When monoclinic BeAu2I3Br in Cm is calculated with LDA, the theoretical smallest direct gap is 1.158 eV.
We ran vdW-DF2 on cubic RhPSe in P213 (remark: without LO-TO splitting) and found that its highest phonon wavenumber at q = 0 (without LO–TO splitting) is 344 cm⁻¹.
We ran r²SCAN on tetragonal MgPt4AgSb in P4/mmm and found that its enthalpy of formation is -0.4 eV atom⁻¹.
We ran PET-OMAD-S (machine-learned potential) on cubic CaMgAl4 in F-43m and found that its polycrystalline longitudinal elastic wave velocity v_l is 5.891 km/s, its transverse sound velocity v_t of the polycrystalline aggregate is 2.945 km/s and its Debye temperature from elastic constants is 363.9 K.
When trigonal SrPbSO6 in P312 is calculated with PET-OMat-S (machine-learned potential), the cell volume per atom is 14 Å³ per atom.
When LaAl2In3Te6 in Cm is calculated with PET-OMat-S (machine-learned potential), the incompressibility is 28 GPa.
We ran GAM on rhombohedral CsAuF6 in R-3 ((10-10) plane strained biaxially by -3%) and found that its average ε_∞ is 2.620 and its directionally averaged long-wavelength refractive index is 1.619.
We ran LDA on monoclinic Cu2HgIn2Se3S2 in Cm and found that its cell volume per atom is 23 Å³ per atom.